DFT results

Calculations on the reaction SiH3Cl* → SiH2Cl* + H* on Cu(111) with harmonic transition-state theory on r2SCAN+rVV10//rev-vdW-DF2 (remark: the same calculation in rev-vdW-DF2 missed its lab check on barriers) yield a log10 of the forward rate constant in s⁻¹ (200 °C) of 13.0, a log10 of the forward rate constant in s⁻¹ (300 °C) of 13.1, a log10 of the forward rate constant in s⁻¹ (400 °C) of 13.1, a log10 of the backward rate constant in s⁻¹ (300 °C, per site at unit coverages) of 8.8 and a log10 of the reaction probability per collision from the gas (300 °C) of 0.0. With harmonic transition-state theory on rev-vdW-DF2, we obtain for breakdown of CH2CH(C)O already adsorbed on molybdenum (321) into CH2CHO* and adsorbed C (remark: this method missed its lab check on barriers) a log10 of the forward rate constant in s⁻¹ (200 °C) of 7.1, a log10 of the forward rate constant in s⁻¹ (300 °C) of 8.1, a log10 of the forward rate constant in s⁻¹ (400 °C) of 8.9 and a log10 of the backward rate constant in s⁻¹ (300 °C, per site at unit coverages) of 6.5. With harmonic transition-state theory on RPBE//rev-vdW-DF2, we obtain for the reaction Rh(acac)(cod)* → Rh(acac)* + cod* on Rh(111) (acac: acetylacetonate, cod: 1,5-cyclooctadiene) (remark: the path may rise further; only an estimate, as no saddle converged; the reactant is unbound in this method, so this means little) a log10 of the forward rate constant in s⁻¹ (200 °C) of -7.0, a log10 of the forward rate constant in s⁻¹ (300 °C) of -3.3 and a log10 of the forward rate constant in s⁻¹ (400 °C) of -0.7. With harmonic transition-state theory on r2SCAN+rVV10//rev-vdW-DF2, we obtain for H2O* dissociation to OH* + H* at the (10-15) surface of ruthenium (remark: the same calculation in rev-vdW-DF2 missed its lab check on barriers) a log10 of the forward rate constant in s⁻¹ (200 °C) of 8.4, a log10 of the forward rate constant in s⁻¹ (300 °C) of 9.0, a log10 of the forward rate constant in s⁻¹ (400 °C) of 9.5, a log10 of the backward rate constant in s⁻¹ (300 °C, per site at unit coverages) of 1.0 and a log10 of the reaction probability per collision from the gas (300 °C) of 0.0. With harmonic transition-state theory on optB88-vdW//rev-vdW-DF2, we obtain for PF3* ⟶ PF2* + F* at the Si-terminated (011) facet of IrSi (lattice constants b < a < c) (remark: the same calculation in rev-vdW-DF2 missed its lab check on barriers) a log10 of the forward rate constant in s⁻¹ (200 °C) of 8.3, a log10 of the forward rate constant in s⁻¹ (300 °C) of 8.9, a log10 of the forward rate constant in s⁻¹ (400 °C) of 9.4, a log10 of the backward rate constant in s⁻¹ (300 °C, per site at unit coverages) of -1.2 and a log10 of the reaction probability per collision from the gas (300 °C) of 0.0. Calculations on the reaction Nb(CH3NCH2)(N(CH3)2)4* → Nb(N(CH3)2)4* + CH3NCH2* on Si-terminated NbSi2(10-12) with harmonic transition-state theory on optB88-vdW//rev-vdW-DF2 (remark: the same calculation in rev-vdW-DF2 missed its lab check on barriers; the barrier may be far too high, as the path may not begin at the reactant's lowest pose) yield a log10 of the forward rate constant in s⁻¹ (200 °C) of 5.1, a log10 of the forward rate constant in s⁻¹ (300 °C) of 6.5, a log10 of the forward rate constant in s⁻¹ (400 °C) of 7.5 and a log10 of the backward rate constant in s⁻¹ (300 °C, per site at unit coverages) of -4.1. With harmonic transition-state theory on r2SCAN+rVV10//rev-vdW-DF2, we obtain for the reaction Zn(Me-amd)* → Zn* + Me-amd* on Ir(111) (Me-amd: N,N'-dimethylacetamidinate) (remark: the same calculation in rev-vdW-DF2 missed its lab check on barriers; no saddle was found on the path) a log10 of the forward rate constant in s⁻¹ (200 °C) of 13.0, a log10 of the forward rate constant in s⁻¹ (300 °C) of 13.1, a log10 of the forward rate constant in s⁻¹ (400 °C) of 13.1 and a log10 of the backward rate constant in s⁻¹ (300 °C, per site at unit coverages) of 10.2. With harmonic transition-state theory on RPBE//rev-vdW-DF2, we obtain for the reaction C2H6* → 2 CH3* on Mo/N-terminated β-Mo2N(001) (remark: the reactant is unbound in this method, so this means little) a log10 of the forward rate constant in s⁻¹ (200 °C) of -14.6, a log10 of the forward rate constant in s⁻¹ (300 °C) of -9.9 and a log10 of the forward rate constant in s⁻¹ (400 °C) of -6.7. With harmonic transition-state theory on RPBE//rev-vdW-DF2, we obtain for the elementary step RuHCl₃* + * → RuCl₃* + H* on RuAl(100) with Al termination a log10 of the forward rate constant in s⁻¹ (200 °C) of 0.5, a log10 of the forward rate constant in s⁻¹ (300 °C) of 2.8 and a log10 of the forward rate constant in s⁻¹ (400 °C) of 4.5. Calculations on the elementary step MoF5* + SiI3* → MoF4* + SiFI3* on Si-terminated tetragonal MoSi2(112) with harmonic transition-state theory on RPBE//rev-vdW-DF2 (remark: only an estimate, as no saddle converged) yield a log10 of the forward rate constant in s⁻¹ (200 °C, per site at unit coverages) of -14.0, a log10 of the forward rate constant in s⁻¹ (300 °C, per site at unit coverages) of -9.1 and a log10 of the forward rate constant in s⁻¹ (400 °C, per site at unit coverages) of -5.7. With harmonic transition-state theory on RPBE//rev-vdW-DF2, we obtain for MoOCl3_ads → MoCl3_ads + O_ads on silicon-terminated Mo3Si(110) (remark: the barrier may be too low, as DFT didn't follow the whole path) a log10 of the forward rate constant in s⁻¹ (200 °C) of 9.2, a log10 of the forward rate constant in s⁻¹ (300 °C) of 10.0, a log10 of the forward rate constant in s⁻¹ (400 °C) of 10.5, a log10 of the backward rate constant in s⁻¹ (300 °C, per site at unit coverages) of 6.5 and a log10 of the reaction probability per collision from the gas (300 °C) of -0.3. Calculations on the reaction cod* → cyclo[CCH2CH2CHCHCH2CH2CH]* + H* on Al-terminated θ-CuAl2(001) (cod: 1,5-cyclooctadiene) with harmonic transition-state theory on rev-vdW-DF2 (remark: this method missed its lab check on barriers) yield a log10 of the forward rate constant in s⁻¹ (200 °C) of -0.5, a log10 of the forward rate constant in s⁻¹ (300 °C) of 1.7, a log10 of the forward rate constant in s⁻¹ (400 °C) of 3.3, a log10 of the backward rate constant in s⁻¹ (300 °C, per site at unit coverages) of 2.0 and a log10 of the reaction probability per collision from the gas (300 °C) of -5.0. Calculations on the reaction cyclo[CH(SiI2)CHCHCHCH]* → (Cp)* + SiI2* on Ni/Si-terminated NiSi(111) with harmonic transition-state theory on optB88-vdW//rev-vdW-DF2 (remark: the same calculation in rev-vdW-DF2 missed its lab check on barriers) yield a log10 of the forward rate constant in s⁻¹ (200 °C) of 8.0, a log10 of the forward rate constant in s⁻¹ (300 °C) of 9.0 and a log10 of the forward rate constant in s⁻¹ (400 °C) of 9.7.